First-principles data

monoclinic Ca₂CuAuN (calcium copper gold nitride) (P2₁/m) was studied in r²SCAN, where its electric field gradient (EFG) V_zz at gold nuclei equals -31.7 ×10²¹ V/m² and its Au-site field-gradient asymmetry parameter equals 0.45.
monoclinic CeAu₂Cl₆ (cerium gold chloride) (C2/c) was studied in r2SCAN+rVV10, where its electric field gradient (EFG) V_zz at gold nuclei equals -29.5 ×10²¹ V/m², its Au-site field-gradient asymmetry parameter equals 0.33, its size of the Au NMR quadrupolar coupling C_Q equals 391 MHz and its highest nuclear quadrupole resonance frequency of gold equals 199 MHz.
tetragonal Ir₂FeSi (iridium iron silicide) (P4/mmm) was studied in r²SCAN, where its electric field gradient (EFG) V_zz at silicon nuclei equals -1.37 ×10²¹ V/m².
Within r²SCAN, monoclinic OsAsTe (P2₁/c) is found to have an electric field gradient (EFG) V_zz at osmium nuclei of 11.6 ×10²¹ V/m², an Os-site field-gradient asymmetry parameter of 0.69, a size of the Os NMR quadrupolar coupling C_Q of 242 MHz and a highest nuclear quadrupole resonance frequency of osmium of 130 MHz.
Y2ZnGe2 (C2/m) was studied in r²SCAN, where its electric field gradient (EFG) V_zz at zinc nuclei equals 2.12 ×10²¹ V/m², its size of the Zn NMR quadrupolar coupling C_Q equals 6.26 MHz and its highest nuclear quadrupole resonance frequency of zinc equals 1.75 MHz.
Within r2SCAN+rVV10, monoclinic Ba-Sr-Ir compound BaSr₃Ir (P2₁) is found to have an electric field gradient (EFG) V_zz at barium nuclei of 2.34 ×10²¹ V/m², a Ba-site field-gradient asymmetry parameter of 0.63, a size of the Ba NMR quadrupolar coupling C_Q of 13.4 MHz, a highest nuclear quadrupole resonance frequency of barium of 7.11 MHz, an electric field gradient (EFG) V_zz at iridium nuclei of 8.67 ×10²¹ V/m² and an Ir-site field-gradient asymmetry parameter of 0.67.
Within r²SCAN, Ba5Pd2Au (I4/mcm) is found to have an electric field gradient (EFG) V_zz at gold nuclei of -16.2 ×10²¹ V/m² and an Au-site field-gradient asymmetry parameter of 0.00.
hexagonal SrPt₄B (strontium platinum boride) (P6/mmm) was studied in r²SCAN, where its electric field gradient (EFG) V_zz at boron nuclei equals -0.29 ×10²¹ V/m², its size of the B NMR quadrupolar coupling C_Q equals 0.282 MHz and its highest nuclear quadrupole resonance frequency of boron equals 0.141 MHz.
Within r²SCAN, orthorhombic Ir₂CoSi (iridium cobalt silicide) (Cmcm) is found to have an electric field gradient (EFG) V_zz at iridium nuclei of -3.74 ×10²¹ V/m², an Ir-site field-gradient asymmetry parameter of 0.18, a size of the Ir NMR quadrupolar coupling C_Q of 73.9 MHz, a highest nuclear quadrupole resonance frequency of iridium of 37.1 MHz and a Co-site field-gradient asymmetry parameter of 0.02.
Rh2PtSn (P4/mmm) was studied in r²SCAN, where its electric field gradient (EFG) V_zz at platinum nuclei equals -9.92 ×10²¹ V/m² and its Pt-site field-gradient asymmetry parameter equals 0.00.
Within r2SCAN+rVV10, HgIF (P21/m) is found to have an electric field gradient (EFG) V_zz at mercury nuclei of 22.0 ×10²¹ V/m², a Hg-site field-gradient asymmetry parameter of 0.25, a size of the Hg NMR quadrupolar coupling C_Q of 206 MHz and a highest nuclear quadrupole resonance frequency of mercury of 104 MHz.
Within r2SCAN+rVV10, beta-Cu₂HgI₄ is found to have an electric field gradient (EFG) V_zz at mercury nuclei of -0.87 ×10²¹ V/m² and a Hg-site field-gradient asymmetry parameter of 0.00.
Within r²SCAN, Sm3OsO7 (Cmcm) is found to have an electric field gradient (EFG) V_zz at osmium nuclei of 14.2 ×10²¹ V/m², an Os-site field-gradient asymmetry parameter of 0.49, a size of the Os NMR quadrupolar coupling C_Q of 296 MHz and a highest nuclear quadrupole resonance frequency of osmium of 154 MHz.
orthorhombic Zr₄AgAuN₂ (zirconium silver gold nitride) (Amm2) was studied in r²SCAN, where its electric field gradient (EFG) V_zz at gold nuclei equals 25.9 ×10²¹ V/m², its Au-site field-gradient asymmetry parameter equals 0.09, its size of the Au NMR quadrupolar coupling C_Q equals 342 MHz and its highest nuclear quadrupole resonance frequency of gold equals 171 MHz.
MgIr4Si6 (I-42m) was studied in r²SCAN, where its electric field gradient (EFG) V_zz at iridium nuclei equals -5.08 ×10²¹ V/m² and its Ir-site field-gradient asymmetry parameter equals 0.70.
Within r²SCAN, orthorhombic Ba-Pt-In compound BaPtIn₄ (Cmcm) is found to have an electric field gradient (EFG) V_zz at platinum nuclei of 2.91 ×10²¹ V/m² and a Pt-site field-gradient asymmetry parameter of 0.01.
Within r2SCAN+rVV10, trigonal Hg₃SiSe₂F₆ (P3̄m1) is found to have an electric field gradient (EFG) V_zz at mercury nuclei of -63.5 ×10²¹ V/m², a Hg-site field-gradient asymmetry parameter of 0.30, a size of the Hg NMR quadrupolar coupling C_Q of 595 MHz, a highest nuclear quadrupole resonance frequency of mercury of 302 MHz and an electric field gradient (EFG) V_zz at silicon nuclei of 0.20 ×10²¹ V/m².
monoclinic La-Ir-Pd compound La₈IrPd₂ (C2/m) was studied in r²SCAN, where its electric field gradient (EFG) V_zz at iridium nuclei equals -14.4 ×10²¹ V/m², its Ir-site field-gradient asymmetry parameter equals 0.44, its size of the Ir NMR quadrupolar coupling C_Q equals 284 MHz and its highest nuclear quadrupole resonance frequency of iridium equals 146 MHz.
Within r²SCAN, hexagonal Mo-Rh-Pt compound Mo₂Rh₃Pt₃ (P6̄m2) is found to have an electric field gradient (EFG) V_zz at platinum nuclei of -4.04 ×10²¹ V/m² and a Pt-site field-gradient asymmetry parameter of 0.59.
Within r²SCAN, monoclinic Sr₂AuGe₂ (strontium gold germanide) (C2/m) is found to have an electric field gradient (EFG) V_zz at gold nuclei of 44.8 ×10²¹ V/m², an Au-site field-gradient asymmetry parameter of 0.16, a size of the Au NMR quadrupolar coupling C_Q of 592 MHz and a highest nuclear quadrupole resonance frequency of gold of 297 MHz.
Within r²SCAN, Pt4Cu3Sb (I4/mmm) is found to have an electric field gradient (EFG) V_zz at platinum nuclei of -14.4 ×10²¹ V/m² and a Pt-site field-gradient asymmetry parameter of 0.77.
Within r²SCAN, orthorhombic Ti-Pd-Au compound Ti₂PdAu₂ (Cmcm) is found to have an electric field gradient (EFG) V_zz at gold nuclei of -12.8 ×10²¹ V/m², an Au-site field-gradient asymmetry parameter of 0.07, a size of the Au NMR quadrupolar coupling C_Q of 170 MHz and a highest nuclear quadrupole resonance frequency of gold of 84.9 MHz.
Ca2RhIr3 (R-3m) was studied in r²SCAN, where its electric field gradient (EFG) V_zz at iridium nuclei equals -14.9 ×10²¹ V/m², its Ir-site field-gradient asymmetry parameter equals 0.41, its size of the Ir NMR quadrupolar coupling C_Q equals 293 MHz and its highest nuclear quadrupole resonance frequency of iridium equals 151 MHz.
Within r²SCAN, AgAuZn3 (Pnma) is found to have an electric field gradient (EFG) V_zz at gold nuclei of 5.53 ×10²¹ V/m², an Au-site field-gradient asymmetry parameter of 0.72, a size of the Au NMR quadrupolar coupling C_Q of 73.1 MHz and a highest nuclear quadrupole resonance frequency of gold of 39.6 MHz.
Mg4IrAg3 (P4/mmm) was studied in r²SCAN, where its electric field gradient (EFG) V_zz at iridium nuclei equals 8.80 ×10²¹ V/m², its Ir-site field-gradient asymmetry parameter equals 0.00, its size of the Ir NMR quadrupolar coupling C_Q equals 174 MHz and its highest nuclear quadrupole resonance frequency of iridium equals 86.8 MHz.
CaCd2Sb2 (P-3m1) was studied in r2SCAN+rVV10, where its electric field gradient (EFG) V_zz at antimony nuclei equals 1.23 ×10²¹ V/m², its Sb-site field-gradient asymmetry parameter equals 0.00, its size of the Sb NMR quadrupolar coupling C_Q equals 16.1 MHz and its highest nuclear quadrupole resonance frequency of antimony equals 4.83 MHz.
tetragonal Ir₄InB₄ (iridium indium boride) (P4₂/n) was studied in r²SCAN, where its electric field gradient (EFG) V_zz at iridium nuclei equals 16.9 ×10²¹ V/m², its Ir-site field-gradient asymmetry parameter equals 0.83, its size of the Ir NMR quadrupolar coupling C_Q equals 333 MHz and its highest nuclear quadrupole resonance frequency of iridium equals 185 MHz.
Within r²SCAN, monoclinic Ba-Ir-Pd-Au compound Ba₈IrPdAu₂ (P2/m) is found to have an electric field gradient (EFG) V_zz at iridium nuclei of -4.87 ×10²¹ V/m², an Ir-site field-gradient asymmetry parameter of 0.30, a size of the Ir NMR quadrupolar coupling C_Q of 96.0 MHz and a highest nuclear quadrupole resonance frequency of iridium of 48.7 MHz.
orthorhombic Rb₂OsI₂Br₄ (Fmmm) was studied in r2SCAN+rVV10, where its electric field gradient (EFG) V_zz at osmium nuclei equals 32.5 ×10²¹ V/m² and its Os-site field-gradient asymmetry parameter equals 0.09.
hexagonal AuTi₄N₃ (gold titanium nitride) (P6₃/mmc) was studied in r²SCAN, where its electric field gradient (EFG) V_zz at gold nuclei equals -33.5 ×10²¹ V/m², its Au-site field-gradient asymmetry parameter equals 0.00, its size of the Au NMR quadrupolar coupling C_Q equals 443 MHz and its highest nuclear quadrupole resonance frequency of gold equals 221 MHz.
Within r²SCAN, hexagonal La-Pt-Zn compound LaPt₃Zn₂ (P6/mmm) is found to have an electric field gradient (EFG) V_zz at platinum nuclei of -20.5 ×10²¹ V/m² and a Pt-site field-gradient asymmetry parameter of 0.13.
Within r²SCAN, hexagonal Y-Zr-Ir compound Y₂ZrIr₃ (P6₃/mmc) is found to have an electric field gradient (EFG) V_zz at iridium nuclei of 26.9 ×10²¹ V/m², an Ir-site field-gradient asymmetry parameter of 0.08, a size of the Ir NMR quadrupolar coupling C_Q of 531 MHz and a highest nuclear quadrupole resonance frequency of iridium of 266 MHz.